DFT results

Task: estimate the rev-vdW-DF2 result for the (110) HfTiC2 surface in P4/mmm (8.9 Å film).
Answer: work function Φ 4.34 eV

Q: What does PBE give for the (10-10) HfTi2C3 surface in P-3m1 (10.9 Å film)?
A: The work function Φ is 3.97 eV.

Q: What does PBEsol give for a Te_Cl center in a sheet of PbCl2 (7.14% Te) (remark: doubtful)?
A: The work function Φ is 6.49 eV.

Task: estimate the PBE result for the (100) WMoGe2Si2 surface in C2/m (8.1 Å film).
Answer: work function Φ 4.46 eV